Calculated properties

compound	symmetry	system	theory	remark	ideal hydrostatic tensile strength (first peak of the true stress) [GPa]	engineering mean linear strain at the peak stress [%]	ratio of the ideal strength to the triaxial modulus 3B
tetragonal TiAl (titanium monoaluminide)	P4/mmm, tetragonal	L1_0 phase, triaxial tension with equal principal stresses	r²SCAN	not checked against measurements; run without spin, though a magnetic state lies lower at the highest stress	21.6	16	0.060